Simulation summary

evGW@r2SCAN predicts that AgBO2 in C2/c has a computed E_gap of 4.2 eV. r2SCAN+rVV10 predicts that ScIr2Pb in Fm-3m has a computed E_gap of 0.0 eV.